Q: What does DFT (PBE) give for Ca3MgF8 (calcium magnesium fluoride) in Pm-3m (remark: doubtful: it includes the strain energy of another functional's geometry)?
A: The energy of mixing from CaF2 and MgF2 in the Fm-3m structure is 28.82 meV/atom.

Q: What does PET-OMAD-S (machine-learned potential) give for CaMgF4 in P4/mmm (remark: doubtful: the cell and its end members may not have kept one structure)?
A: The energy of mixing from CaF2 and MgF2 in the Fm-3m structure is 38.31 meV/atom.